Calculated properties

Ga4P3As (Cc), Si substituting for P (site 1 of 3), 1 in 12; r²SCAN; theoretical max. energy gap near EF 1.123 eV; theoretical E_LUMO − E_HOMO 0.000 eV; vs expt.: GaP0.75As0.25 (alloy, F-43m): band gap = 2.12 eV (300 K, indirect, single-crystal epitaxial film, optical measurement)
Cs2K2CdP2 (R-3m), neutral K-on-Cs antisite, 49-atom cell; HSE; theoretical max. energy gap near EF 1.307 eV; theoretical E_LUMO − E_HOMO 1.307 eV
Ag4CdGe2S7 (Cc), Pb substituting for Ge (site 2 of 2), 1 in 4; HSE (remark: doubtful); theoretical max. energy gap near EF 1.139 eV
GaS (Pnnm); HSE; theoretical max. energy gap near EF 2.666 eV; theoretical E_LUMO − E_HOMO 2.666 eV; vs expt.: GaS (phase not stated): band gap = 2.5 eV (indirect, bulk)
MgCd3Te4 (Amm2), As substituting for Te (next to 2 Cd and 2 Mg), 1 in 16; GGA-PBEsol; theoretical max. energy gap near EF 0.967 eV; theoretical E_LUMO − E_HOMO 0.000 eV
Ge3SeTe2 (P3m1), P_Se center, 1 in 4; vdW-DF-C09; theoretical max. energy gap near EF 0.257 eV; theoretical E_LUMO − E_HOMO 0.000 eV
YScAlN3 (P3m1); B1WC; theoretical max. energy gap near EF 1.041 eV; theoretical E_LUMO − E_HOMO 1.041 eV
hafnium tin oxide HfSn3O8 (P2), neutral Cu_i center, 24-atom cell; HSE (remark: doubtful); theoretical max. energy gap near EF 1.562 eV
AgBO2 (I-42d); optB88-vdW; theoretical max. energy gap near EF 1.314 eV; theoretical E_LUMO − E_HOMO 1.314 eV
MgMoN2 (P63/mmc), Ge substituting for Mo, 25% Ge; HSE; theoretical max. energy gap near EF 1.151 eV; theoretical E_LUMO − E_HOMO 1.151 eV
Li3HTeO4 (P2_1/m), Cu_Li center (site 1 of 2), 1 in 12; HSE06+D3(BJ); theoretical max. energy gap near EF 3.315 eV; theoretical E_LUMO − E_HOMO 3.315 eV
rhombohedral In2O3, Bi_In center, 1 in 16; DD-r2SCANH; theoretical max. energy gap near EF 2.729 eV; theoretical E_LUMO − E_HOMO 2.729 eV; vs expt.: undoped In2O3 (corundum type, R-3c): band gap = 3.0 eV (approximate)
magnesium telluride MgTe (Imm2), neutral He_i center, under +0.5% of biaxial strain in the (110) plane, 32-atom cell; PBEsol+D3(BJ); theoretical max. energy gap near EF 2.330 eV; theoretical E_LUMO − E_HOMO 2.330 eV; vs expt.: undoped MgTe (phase not stated): band gap = 3.6 eV
MgV2O2F8, neutral Va_V center in a sheet, 26-atom cell; HSE03; theoretical max. energy gap near EF 2.189 eV; theoretical E_LUMO − E_HOMO 1.075 eV; net spin magnetization integrated over the cell 1 μ_B; maximum site-projected spin moment 0.636 μ_B
CdHg3Zn3Te7 (R3m), neutral Zn-on-Hg antisite (site 2 of 3), 42-atom cell; HISS; theoretical max. energy gap near EF 1.156 eV; theoretical E_LUMO − E_HOMO 1.156 eV
gallium aluminum arsenide Ga5Al3As8 (P-4m2); HISS; theoretical max. energy gap near EF 2.212 eV; theoretical E_LUMO − E_HOMO 2.212 eV
InGa7Te2Se6 (P1), S_Te center (next to 1 Ga and 2 In), 1 in 4; GW (G0W0 from PBE); theoretical max. energy gap near EF 1.146 eV; theoretical E_LUMO − E_HOMO 1.146 eV
Ga2Al4As5Sb (R3), Ge_Al center (next to 4 As), 1 in 16; CAM-B3LYP (remark: doubtful); theoretical max. energy gap near EF 1.971 eV; theoretical E_LUMO − E_HOMO 1.971 eV; net spin magnetization integrated over the cell 1 μ_B
lithium magnesium iodide Li2MgI4 (Cmmm); HSE06+SOC; theoretical max. energy gap near EF 3.966 eV; theoretical E_LUMO − E_HOMO 3.966 eV
magnesium vanadium oxide Mg3V2O8 (Cmce); TASK; theoretical max. energy gap near EF 4.053 eV; theoretical E_LUMO − E_HOMO 4.053 eV; vs expt.: optical gap = 3.85 eV (fundamental absorption boundary, optical absorption)
Hf2Sn2S5Se3 (Pm); revPBE0; theoretical max. energy gap near EF 1.972 eV; theoretical E_LUMO − E_HOMO 1.972 eV
Sr2ScBiO6 (P21/c), Ti substituting for Sc, 1 in 4; HSE; theoretical max. energy gap near EF 2.417 eV; theoretical E_LUMO − E_HOMO 0.000 eV
HfSiO4 (I41/amd); HSE; theoretical max. energy gap near EF 7.231 eV; theoretical E_LUMO − E_HOMO 7.231 eV; vs expt.: HfSiO4 (amorphous): band gap = 6.0 eV
Mg2GeO4 (Imma), Ga_Ge center, 1 in 4; BEEF-vdW; theoretical max. energy gap near EF 2.921 eV; theoretical E_LUMO − E_HOMO 0.000 eV; vs expt.: Mg2GeO4 (spinel, Fd-3m): optical gap = 5.1 eV (film, spectroscopic ellipsometry)